{"formula": "amorphous In-Ga-Zn oxide (In:Ga:Zn = 1:3:2)", "case": "O atom (bonded to 2 Ga and 1 Zn; 3.26 Å from the defect) at interstitial H (charge -1; as H on metal; nearest metals Zn at 1.7 Å, Zn at 1.7 Å, Ga at 2.6 Å, Ga at 3.0 Å and Zn at 3.6 Å)", "xc": "DFT-r2SCAN", "remark": "not checked against measurements; a learned potential made the glass; usually not the lowest form at this charge; without the cell's charged background, about 0.2 eV higher per unit of positive charge; with the core hole its sign may differ", "initial-state O 1s core-level binding energy shift relative to the O average in the defect-free film [eV]": -0.01, "change in the atom's initial-state O 1s binding energy on introducing the defect [eV]": -0.03}
{"formula": "an O vacancy with 2 N in place of 2 O beside it near the interface of Al2O3 on Al0.25Ga0.75N(0001)", "case": "0.8 Å into the amorphous Al2O3 from interface 1, the Ga face, (0001), of Al0.25Ga0.75N against Al2O3", "xc": "DFT-HSE06", "remark": "one site in one model; a nearby site is lower; a lower state of another sort isn't counted; a lower structure may be missing; not checked against measurements", "passivation energy relative to molecular N2 and O2, EF at Al0.25Ga0.75N mid-gap, negative when exothermic [eV]": 7.39}
{"formula": "fourth transition structure for aqueous hydrolysis of Si-O in SiF3-OSi(OH)3, as a cluster model of SiO2", "case": "1 further explicit water, in pure water, associative path; at this point: Si-O breaks", "xc": "B3LYP-D4/C-PCM", "r(Si–O_leaving) [angstrom]": 2.097, "imaginary frequency (absolute value) [cm⁻¹]": 58}
{"formula": "sphalerite-type BeO with Mg occupying 16.7% of the cation sublattice", "case": "0 GPa, Be40Mg8O48 quasirandom supercell, single configuration", "xc": "HSE06 on r2SCAN+rVV10 geometries", "remark": "not checked against measurements", "valence band top measured from that of the wurtzite phase, using anion alignment [eV]": -0.07, "lowest unoccupied level relative to that of the wurtzite phase, aligned at the anions [eV]": -0.26}
{"formula": "α-quartz GeO2", "sg": "P3121", "case": "S on O's site, net spin 0 μB at charge +2 and 1 μB at charge +1, in a metastable form at charge +2", "xc": "DFT-HSE06", "remark": "the same atoms are lower as another defect", "(2+/1+) thermodynamic transition level above the valence band edge [eV]": 1.17, "(2+/1+) thermodynamic transition level below the conduction band edge [eV]": 4.42}
{"formula": "amorphous In-Ga-Zn oxide (In:Ga:Zn = 2:3:1)", "case": "O atom (bonded to 1 In, 1 Ga and 1 Zn at 1.84 to 2.04 Å), defect-free, quenched sample 7", "xc": "HSE06 on r2SCAN geometries", "remark": "such values missed their lab check; a learned potential made the glass", "¹⁷O quadrupole coupling constant (C_Q) [MHz]": 4.77}
{"formula": "ZrI4 adsorbed on Al-terminated D023-ZrAl3(110)", "xc": "detailed balance with unit sticking on optB88-vdW//rev-vdW-DF2", "remark": "the same calculation in rev-vdW-DF2 missed its lab check on binding energies", "desorption rate constant at 200 °C, log10(k/s⁻¹)": -10.3, "desorption rate constant at 300 °C, log10(k/s⁻¹)": -5.4, "desorption rate constant at 400 °C, log10(k/s⁻¹)": -2.1}
{"formula": "gas-phase dissociative ionization e⁻ + PdCl2(tmeda) → PdCl(tmeda) + Cl⁺ + 2 e⁻", "case": "tmeda: tetramethylethylenediamine", "xc": "r2SCAN-D4//ωB97X-D3(BJ)", "remark": "not checked against measurements", "thermodynamic threshold energy at 0 K [eV]": 16.58}
{"formula": "Pmc21 MgZnO2 doped with 1.3×10^21 cm^-3 W on Mg sites (6.25% substitution)", "case": "ordered alloy, charge-neutral dopants repeated periodically, cell at the pristine-host r2SCAN lattice, dopant site symmetry m (Cs), spin-orbit omitted", "xc": "DFT-r2SCAN", "remark": "not checked against measurements; another form is close in energy, and other methods may prefer it; the conduction band edge is ill-defined", "majority-spin energy shift due to doping of the lowest-lying state of the split conduction band bottom [eV]": -0.735, "majority-spin spectral weight of the lowest CBM sublevel [%]": 54, "energy change from undoped to doped crystal for the second-lowest majority-spin sublevel of the conduction band minimum [eV]": 0.625, "majority-spin weight of the second-lowest level split from the CBM [%]": 43}
{"formula": "entrance-channel complex of the gas-phase abstraction reaction Sb(N(CH3)2)3 + Cl -> Sb(CH3NCH2)(N(CH3)2)2 + HCl", "case": "multiplicity = 2", "xc": "r2SCAN-D4//ωB97X-D3(BJ)", "remark": "not checked against measurements", "relative enthalpy ΔH at 298 K (isolated reactants taken as zero) [kJ mol⁻¹]": -188.8}
{"formula": "gaseous MnH(CO)2", "case": "name: dicarbonylhydridomanganese", "xc": "G0W0@ωB97X-D3(BJ)//ωB97X-D3(BJ)", "remark": "not checked against measurements; a ground state's spin is unsure", "ionisation energy of occupied level 7, counted from the highest, degenerate levels grouped [eV]": 11.2, "ionisation energy of occupied level 8, counted from the highest, degenerate levels grouped [eV]": 15.0, "ionisation energy of occupied level 9, counted from the highest, degenerate levels grouped [eV]": 15.4, "ionisation energy of occupied level 10, counted from the highest, degenerate levels grouped [eV]": 16.2, "ionisation energy of occupied level 11, counted from the highest, degenerate levels grouped [eV]": 16.2, "ionisation energy of occupied level 12, counted from the highest, degenerate levels grouped [eV]": 16.6}
{"formula": "amorphous Ga-Zn mixed oxide with a molar Ga-to-Zn ratio of 1:1", "case": "Zn atom (bonded to 4 O; 2.96 Å from the defect) at an O vacancy (charge +2; the missing O was bonded to 2 Ga and 1 Zn; nearest metals Ga at 1.6 Å, Ga at 2.0 Å, Zn at 2.0 Å, Zn at 3.0 Å and Zn at 3.4 Å)", "xc": "HSE06 on r2SCAN geometries", "remark": "such values missed their lab check; a learned potential made the glass; includes a lasting rearrangement of the glass", "C_Q (e²qQ/h) of ⁶⁷Zn [MHz]": 20.9}
{"formula": "ordered Hf0.5Zr0.5O2", "sg": "Pc", "case": "carbon substituting for oxygen complexed with magnesium substituting for hafnium, alloy with ordered site occupancies, energetically preferred defect structure taken separately for each charge", "xc": "DFT-HSE06", "remark": "the supercell may bias an open shell's anisotropy; not checked against measurements", "lowest principal elastic dipole moment at charge -1 and EF = Ev (positive sign: defect expands the lattice) [eV]": -1.7, "middle eigenvalue of the elastic dipole tensor, charge state -1, EF at the valence band maximum (positive for lattice expansion) [eV]": 10.7, "highest principal component of the elastic dipole tensor, P_max (charge state -1, Fermi level at the valence band maximum, positive for expansion of the host) [eV]": 15.9}
{"formula": "amorphous In-Ga oxide (In:Ga = 3:1)", "case": "In atom (with a share of the trapped electrons; neighbours O at 2.14, 2.22, 2.24, 2.24 and 2.26 Å; nearest metal Ga at 3.15 Å; 1.98 Å from the defect) at an O vacancy (charge 0; the missing O was bonded to 3 In and 1 Ga; nearest metals Ga at 1.6 Å, In at 2.0 Å, In at 2.3 Å, In at 2.7 Å and Ga at 3.4 Å)", "xc": "HSE06 on r2SCAN geometries", "remark": "such values missed their lab check, which had only other elements; a learned potential made the glass; it may ionize in a larger cell; the sign means little, as η is near 1", "¹¹⁵In C_Q [MHz]": -99, "electric field gradient asymmetry parameter": 0.97}
{"formula": "bare GaN(10-10)", "case": "surface Ga atom (bonded to 3 N, and to C of the adsorbate; 0.1 Å above the adsorbate-free surface's top heavy atom; one of 2 alike) beside reacted AlMe3 (split into CH3Al (on Ga and N) and 2 × CH3 (on Ga)), coverage 1.01 per nm²", "xc": "r2SCAN+rVV10", "remark": "other products may be lower", "length of the shortest gallium–nitrogen bond [angstrom]": 1.96, "longest Ga–N bond [angstrom]": 2.03, "bond length between surface Ga and adsorbate C [angstrom]": 1.98}
{"formula": "breakdown of Si(CH3)2 already adsorbed on platinum (111) into SiCH3* and CH3*", "xc": "RPBE//rev-vdW-DF2", "remark": "not checked against measurements", "reaction energy with each species adsorbed separately [eV]": -0.40}
{"formula": "monoclinic hafnium(IV) oxide", "sg": "P21/c", "case": "niobium substituting for hafnium complexed with an oxygen vacancy defect, charge +2, spin 1/2, on the O site with 3 Hf at a mean 2.08 Å, about C1 symmetry, nucleus: O with 1 Nb at 2.07 Å and 3 Hf at 2.17 to 2.36 Å, 2.07 Å from the atom with the most spin", "xc": "PBEsol on HSE06 geometries", "isotropic hyperfine interaction with the oxygen-17 nucleus [MHz]": -3.91, "electron–nuclear dipolar coupling constant T for ¹⁷O (A∥ = A_iso + 2T) [MHz]": -5.97, "quadrupolar coupling constant χ of oxygen-17 [MHz]": -1.48, "integrated spin magnetization in the atom's Voronoi volume [electrons]": 0.071}
{"formula": "hexagonal Ti2AlC", "sg": "P63/mmc", "case": "vacancy-mediated migration of vanadium, initial configuration V on Al site plus V(Al), ground-state pair has V shifted to the Ti site", "xc": "PBEsol on r2SCAN geometries", "remark": "not checked against measurements; an upper bound; activation energies built on it missed their lab check", "migration energy in the (001) plane [eV]": 1.36, "peak energy of the highest impurity–vacancy exchange step, measured from the most strongly bound impurity–vacancy pair [eV]": 1.12}
{"formula": "decomposition of Si3H8* into SiH3SiH2SiH2* and H* over Si-terminated C54 TiSi2(111) with CH3CH(CH3)O preadsorbed at 4.4 × 10¹⁴ cm⁻²", "case": "in-plane cell area 1.36 nm²", "xc": "r2SCAN+rVV10//rev-vdW-DF2", "remark": "the same calculation in rev-vdW-DF2 missed its lab check on clean surfaces' barriers; the layer has a lower arrangement that the search missed; the saddle has no imaginary mode on a rigid slab; the surface itself rearranges; counts from the reactant's rearranged layer; the top may be too high, as its layer is in a higher form than the reactant's; the search may have missed a lower arrangement of the layer; the barrier may be too low, as DFT didn't follow the whole path; it binds differently on the clean surface", "transition-state destabilisation relative to the clean surface, both energies referenced to the gas (positive = less stable) [eV]": 2.18}
{"formula": "hydrogenated amorphous silicon (a-Si:H) containing 10% hydrogen (H12Si108 supercell)", "case": "reaction Si-H + H2S → Si-SH + H2 of one molecule with one Si-H bond, 3-bond average, typical sites", "xc": "PBE0-D3(BJ) on r2SCAN+rVV10 geometries", "remark": "barely checked against measurements; a learned potential made the glass; probably about 0.2 eV too low, to judge by coupled cluster on molecules; at some sites it includes the molecule's move from another atom, where it may react more easily", "energy barrier relative to the most stable pre-reaction complex at the bond [eV]": 1.46}
{"formula": "magnesium monoxide", "case": "gallium substituting for magnesium, charge 0, spin 1/2, about Oh symmetry, nucleus: Mg with 6 O at 2.06 to 2.11 Å, 4.24 Å from the atom with the most spin, mean of 6 alike", "xc": "DFT-HSE06", "remark": "this charge is never the stable one", "²⁵Mg quadrupolar coupling constant CQ [MHz]": -2.12, "asymmetry parameter η": 0.00, "integrated spin magnetization in the atom's Voronoi volume [electrons]": 0.009, "s contribution to the site's PAW-sphere spin magnetisation [electrons]": 0.003, "site-projected net spin of p character (PAW sphere) [electrons]": 0.002, "d-orbital spin population in the atom's PAW sphere [electrons]": 0.001}
{"formula": "hydroxyl-covered hexagonal La2O3(0001) bearing 10.0 OH groups per square nanometer", "case": "N atom (in C6H18N3Ti; bonded to 2 C and Ti; accepting an H bond from O; one of 3 alike) of the adsorbed product of the step O-H* + Ti(NMe2)4 → O-Ti(NMe2)3* + HNMe2, surface concentration Γ = 0.83 nm⁻²", "xc": "r2SCAN ΔSCF on r2SCAN+rVV10 geometries", "remark": "its lab check passed, but had no case like this; one of several forms of this termination; the surface is metastable, as it has a lower form; the product may have lower forms; a little less sure, as it converged slowly", "N 1s core-level binding energy (CLBE, from the surface's pre-adsorption vacuum level, aligned to one measured peak) [eV]": 401.26}
{"formula": "S-substituted 4H-SiC (P63mc, 2.78% of Si atoms replaced, dopant density 1.3×10²¹ cm⁻³)", "case": "ordered neutral dopant array, h-type site with 4 carbon neighbours, undoped r2SCAN cell, mirror (m) site symmetry, no spin-orbit coupling", "xc": "LAK on r2SCAN geometries", "remark": "not checked against measurements; another form is close in energy, and other methods may prefer it; one dopant per cell can't show mixed charge states", "number of free carriers per dopant atom in the host bands": 0.00}
{"formula": "aqueous cleavage of the Si-O bond of Si(OH)2-O in the ring Si(OH)2O(SiH2O)2 (a cluster model of strained SiO2) by HO2⁻ (keeping its O-O bond)", "case": "explicit solvation by 3 further H2O, 1 mol dm⁻³ etchant, by an associative mechanism", "xc": "PBE0-D3(BJ)/SMD//B3LYP-D4", "remark": "this method missed its lab check; the change with temperature is unreliable", "base-10 logarithm of the per-bond Eyring rate in s⁻¹ at 80 °C and an etchant concentration of 1 mol L⁻¹": 4.0}